hybrid DFT (HSE06) gives Li2InGaO4 (space group I-4) a formation energy of -1.9 eV per atom.